Computed values

r2SCAN predicts that a Ga atom (bonded to 5 O at 1.86 to 2.04 Å) in amorphous Ga2O3 (defect-free, quenched sample 7) (remark: such values missed their lab check; a learned potential made the glass) has a quadrupole coupling C_Q of ⁷¹Ga of -27.1 MHz and a field-gradient asymmetry η of 0.40. RPBE on rescaled r²SCAN geometries gives the hydrogen interstitial in tetragonal tantalum metal (Ta) (space group #136) (another low-energy configuration, H with 4 neighboring Ta, 1.87 Å from the closest Ta site of the perfect crystal) (remark: not checked against measurements) a relative energy (above r2SCAN's most stable site, which has H next to 4 Ta; without zero-point energy) of 0.12 eV. PBEsol ΔSCF on r²SCAN+rVV10 geometries gives a surface O atom (bonded to 2 H and Ti; donating an H bond to Br, donating an H bond to O; 0.1 Å above the adsorbate-free surface's top heavy atom) beside reacted HBr (split into Br (with no bond to the surface) and H (on O)) on hydroxylated anatase TiO2(001) slab with 4.7 terminally bound OH per nm² of surface (adsorbed at a surface density of 0.78 × 10¹⁴ per cm²) (remark: its lab check passed, but had no case like this; the real surface's full reconstruction is left out; other products may be lower) a core-level O 1s binding energy (from the vacuum level of the adsorbate-free surface, calibrated to one measured line) of 537.41 eV and a core-level O 1s binding-energy shift (relative to the substrate's own line) of 1.73 eV. LAK on r²SCAN geometries predicts that an In atom (with a share of the trapped electrons; neighbours O at 2.14, 2.27, 2.28, 2.37 and 2.38 Å; nearest metal Zn at 2.76 Å; 1.83 Å from the defect) at an O vacancy (charge 0; the missing O was bonded to 2 In and 2 Zn; nearest metals Zn at 1.6 Å, Zn at 1.8 Å, In at 1.8 Å, In at 2.5 Å and Zn at 3.7 Å) in In-Ga-Zn oxide (amorphous, 3:1:1 metal atomic ratio) (remark: such values missed their lab check, which had only other elements; a learned potential made the glass) has a quadrupole coupling C_Q of ¹¹⁵In of 168 MHz and a field-gradient asymmetry η of 0.30. harmonic transition-state theory on optB88-vdW//rev-vdW-DF2 gives CH3CN* → CH2CN* + H* on the Ni/Si-terminated NiSi(010) surface (lattice parameters b < a < c) (remark: the same calculation in rev-vdW-DF2 missed its lab check on barriers) a log10 of the forward rate constant in s⁻¹ (200 °C) of 1.1, a log10 of the forward rate constant in s⁻¹ (300 °C) of 3.0, a log10 of the forward rate constant in s⁻¹ (400 °C) of 4.3, a log10 of the backward rate constant in s⁻¹ (300 °C, per site at unit coverages) of 4.9 and a log10 of the reaction probability per collision from the gas (300 °C) of -0.1. PBEsol on r²SCAN+rVV10 geometries gives an m-Hf0.5Zr0.5O2 (111) slab in vacuum (P21/c, 5 cation layers) (Hf planes alternating with Zr planes, HCl coverage: 3 per 49 Å² cell on each face) (remark: not checked against measurements) a surface energy (mean of both faces, relative to the crystal and free HCl at 0 K) of -0.01 J/m² and an energy relative to the bulk monoclinic (P21/c) phase and free HCl at 0 K of -3.3 meV per cation. r²SCAN+rVV10//rev-vdW-DF2 gives the reaction RuCl4* → RuCl3* + Cl* on Ru(0001) precovered with 23.6 B per nm² (1.02 nm² cell) (remark: the same calculation in rev-vdW-DF2 missed its lab check on clean surfaces' barriers; the layer has a lower arrangement that the search missed; the barrier may be far too high, as the path may not begin at the reactant's lowest pose; the layer rearranges into a higher form than its reference, and a lower one may exist; the search may have missed a lower arrangement of the layer; may be bound too weakly, as this method favours another spin) an energy of the transition state relative to the gas-phase reactant of -4.21 eV and an energy of the transition state less that on the clean surface, both relative to the gas of 2.23 eV. HSE06 predicts that a Ge dangling bond (backed by two Ge and one Si) with added OH near the interface of SiO2 on relaxed Si0.25Ge0.75(001) (0.5 Å deep in Si0.25Ge0.75, measured from interface 2) (remark: one site in one model; the passivant doesn't stay bonded at the defect; the defect moves or rebonds away from this site; its rebonding leaves an atom further out short of a bond; its depth differs with its charge; this method missed its lab check) has an isotropic Ge-73 hyperfine coupling of the atom with the most spin (charge state -1) of -252.6 MHz.